Computed values

r2SCAN+D3(BJ) gives Sc$_2$GeBr$_2$ [R$\bar{3}$m, rhombohedral] a formation energy of -1.7 eV atom⁻¹.